Simulation summary

Task: estimate the rev-vdW-DF2 result for RhCl2 adsorbed on Rh(111) precovered with 15.9 Si per nm² (1.01 nm² cell) (remark: a bond is so stretched that an adsorbate may be little more than its pieces).
Answer: net adsorbate charge (Bader partitioning of the electron density) -1.84 e, ΔΦ_ads 0.67 eV and highest harmonic wavenumber of the adsorbate 355 1/cm

Task: estimate the r2SCAN+rVV10 result for the reaction Al-N + H2 → Al-H + H-N of one molecule with one Al-N bond in amorphous AlN (at one 2.04 Å bond picked for a low transition state, with the attacked Al bonded to 4 N, and the leaving N to 4 Al at angles of 87°, 114° and 116° to the bond, in the product) (remark: a learned potential made the glass).
Answer: distance of the departing nitrogen atom from the attacked aluminum atom 2.87 angstrom, interatomic distance from the attacked Al center to the attacking H of the reacting molecule 1.65 angstrom, distance between the molecule's attacking and transferred hydrogen atoms 1.94 angstrom and N(leaving)–H(transferred) distance 1.02 angstrom